Q: What does r²SCAN give for Li2Mg2TlGaO6 in C2 (+1.5% (001) biaxial strain) (remark: without LO-TO splitting)?
A: The highest optical phonon frequency at Γ is 581 1/cm.

Task: estimate the PBEsol result for Cu2SiS2Te in Imm2 (at 16 GPa) (remark: without LO-TO splitting).
Answer: highest optical phonon frequency at Γ 603 1/cm

Q: What does PBEsol give for LaSbO4 in C2/c (remark: without LO-TO splitting)?
A: The highest optical phonon frequency at Γ is 708 1/cm.

Task: estimate the PBEsol result for InAl3AsSb3 in Cm (at 3 GPa).
Answer: mean atomic volume 27.4 A^3/atom

Task: estimate the BLYP result for LaZnGe in P6/mmm.
Answer: theoretical energy band gap 0.00 eV

Task: estimate the LDA result for geikielite (MgTiO3) in R-3 (+1% biaxial strain in the (11-20) plane).
Answer: strain energy per atom 1.936 meV per atom and average in-plane stress (tensile positive) 3.084 GPa

Q: What does PET-OMAD-S (machine-learned potential) give for Cs2Au2ZnHgTe4 in C222?
A: The GH is 4.39 GPa, the Young's modulus E in the Hill approximation is 12.06 GPa, the highest Gamma-point phonon wavenumber of the calculated cell is 198.9 1/cm, the ΔE_mix vs. Cmme CsAuHgTe2 and Cmme CsAuZnTe2 is 3.467 meV per atom, the Poisson's ratio from the Hill-averaged bulk and shear moduli is 0.374 and the longitudinal wave velocity of the polycrystalline aggregate is 1.786 km s⁻¹.

Q: What does PBEsol give for CdLu2SiO6 in R-3?
A: The electron effective mass is 0.38 m0.

Task: estimate the HSE06 result for HfZrZn2 in P4/mmm.
Answer: ΔHf -0.25 eV atom⁻¹

Q: What does optPBE-vdW give for α-SnS (uniaxial strain ε = -2% along [001])?
A: The strain energy per atom is 0.629 meV per atom and the stress along the uniaxial loading direction (positive for tension) is -0.348 GPa.

Q: What does PBEsol give for CaIn2SnO6 in R3?
A: The frequency of the lowest Γ-point optical mode (negative values denote imaginary frequencies) is 130.0 1/cm, the mean electronic dielectric constant ε∞ is 4.553, the zero-frequency electronic refractive index (directional average) is 2.134 and the refractive index difference ne − no is -0.051.

Task: estimate the vdW-DF result for SrBa3S4 in P4/mmm.
Answer: mean atomic volume 33.4 A^3/atom